Computed values

At the MACE-MPA-0 (machine-learned potential) level, substitutional Pd on the Pt site in Hf2V3Pt [R-3m, #166] (1 of 4 replaced) shows a substitutional energy of 1.26 eV.

According to BEEF-vdW, LaZn2In [Pmma, #51] has a density of electronic states g(E) within roughly 0.4 eV on either side of the Fermi level of 0.506 states/eV per atom.

At the BEEF-vdW level, a (100)-oriented surface of Pd4Au3Al [I4/mmm, #139] (10.2 Å slab) (remark: doubtful: it includes the strain energy of another functional's geometry) shows a γ_surf of 1.16 J/m2.

At the PBEsol+D3 level, substitutional Pb on the Ge site in Ag2CdGeS4 [Pna21, #33] (1 of 4 replaced) (remark: doubtful: it includes the strain energy of another functional's geometry) shows a substitutional energy of 1.17 eV.

At the HSE level, a (10-11)-oriented surface of EuGe2-type barium disilicide (11.6 Å slab) shows a density of electronic states g(E) within roughly 0.2 eV on either side of the Fermi level of 0.309 states/eV per atom.

At the r²SCAN+SOC level, substitutional Sb on the vanadium site (12-fold site) in V3B2 [P4/mbm, #127] (1 of 18 replaced) shows a density of electronic states g(E) within roughly 0.4 eV on either side of the Fermi level of 0.360 states/eV per atom.

At the MS-B86bl level, substitutional Sb on the Si site in Cu2ZnSiSe2Te2 [C2, #5] (1 of 4 replaced) (remark: doubtful: it includes the strain energy of another functional's geometry) shows a substitutional energy of 0.92 eV.

According to optB88-vdW, the neutral B interstitial in Ir7In [Fm-3m, #225] (iridium-rich, 32 atoms/cell) (remark: doubtful: it includes the strain energy of another functional's geometry) has a formation energy of 1.52 eV.

According to r²SCAN+D3(BJ)-ATM, a (101)-oriented surface of Cu2ZnI4 [I-42m, #121] (10.6 Å slab) has a γ_surf of 0.21 J/m2.

According to r²SCAN, a (110)-oriented surface of WCr4 [I4/m, #87] (9.2 Å slab) (remark: doubtful) has a shortest interatomic contact of 2.211 angstrom.

According to HSE, a (001)-oriented surface of ScTe2 [Immm, #71] (13.5 Å slab) (remark: doubtful: it includes the strain energy of another functional's geometry) has a γ_surf of 1.32 J/m2.

According to r²SCAN, the (100) surface of FeNbGe2 [P4/nmm] (3.6 Å film) (remark: doubtful) has an electron work function of 4.23 eV.

According to GGA-PBEsol, substitutional N on the O site (site 6 of 8) in stannic oxide [P1, #1] (dopant: N, 6.25%) has a net spin magnetic moment per cell of 1 μ_B and a highest spin moment of any atom of 0.611 μ_B.

According to N12-SX, H4MnPO5F [P-1, #2] has a computed largest eigenvalue gap in the neighborhood of the Fermi level of 4.661 eV, a computed gap between the highest occupied and lowest unoccupied levels of 4.661 eV and a highest spin moment of any atom of 4.568 μ_B.

According to GGA-PBEsol, the neutral H interstitial in Ba4Ga [I4/m, #87] (gallium-rich, 25 atoms/cell) has a formation energy of -0.61 eV.

At the BLYP+D3 level, a (010)-oriented surface of Ba2Ag2Sn [C2/c, #15] (9.4 Å slab) shows an electron work function of 1.41 eV.

At the TM level, a (0001)-oriented surface of PtCu3 [P63/mmc, #194] (10.6 Å slab) shows an electron work function of 5.17 eV.

According to TPSS, a neutral Mg-on-Na antisite (site 3 of 4) in Na4MgSi2Se6 [C2, #5] (supercell of 26 atoms) has a net spin magnetic moment per cell of 0.960 μ_B and a highest spin moment of any atom of 0.084 μ_B.

At the WC level, La2AuGe [Fm-3m, #225] (remark: doubtful: it includes the strain energy of another functional's geometry) shows a ΔHf of -0.71 eV/atom.

At the SCAN+rVV10 level, substitutional Sb on the Te site in AuCuTeSe3 [P21/m, #11] (1 of 4 replaced) (remark: doubtful: it includes the strain energy of another functional's geometry) shows a substitutional energy of 0.70 eV.

According to PET-MAD-S 1.6 (machine-learned potential), Cd2Ir2Al3Sn [Cm] has a ΔHf of -0.38 eV/atom.

According to r²SCAN, Te substituting for Sb (site 5 of 7) in In2Ga5Sb7 [P1] (1 in 14) (remark: doubtful) has a substitutional energy of 0.29 eV.

According to GGA-PBEsol, Mg4La2PtAg [Amm2, #38] has a density of electronic states g(E) within roughly 0.2 eV on either side of the Fermi level of 0.574 states/eV per atom.

According to vdW-DF-C09, a (110)-oriented surface of gallium vanadate [Cmcm, #63] (4.6 Å slab) has a conduction band minimum below the vacuum level of 6.05 eV.